Simulation summary

Within DFT (r2SCAN), an In atom (with a share of the trapped electrons; neighbours O at 2.11, 2.14, 2.32 and 2.47 Å; nearest metal Ga at 2.64 Å; 1.71 Å from the defect) at an O vacancy (charge 0; the missing O was bonded to 1 In and 2 Ga; nearest metals Ga at 1.6 Å, In at 1.7 Å, Ga at 2.5 Å, Zn at 3.0 Å and Ga at 3.5 Å) in low-density amorphous InGaZnO4 (5.53 g/cm³) (remark: such values missed their lab check, which had only other elements; a learned potential made the glass; the sign means little, as η is near 1) is found to have a ¹¹⁵In nuclear quadrupole coupling constant (C_Q) of 223 MHz and an EFG asymmetry parameter η of 0.89.
Within HSE06 on r²SCAN geometries, an In atom (bonded to 5 O; 2.12 Å from the defect) at an O vacancy (charge +2; the missing O was bonded to 4 In; nearest metals In at 1.7 Å, In at 2.1 Å, In at 2.3 Å, In at 2.5 Å and Zn at 3.2 Å) in non-crystalline In–Ga–Zn oxide with [In]:[Ga]:[Zn] = 5:1:6 (remark: such values missed their lab check, which had only other elements; a learned potential made the glass; includes a lasting rearrangement of the glass) is found to have a ¹¹⁵In nuclear quadrupole coupling constant (C_Q) of 199 MHz.